Computed values

- InAlPAs (R3m): PET-OMat-S (machine-learned potential) energy of formation -0.37 eV/atom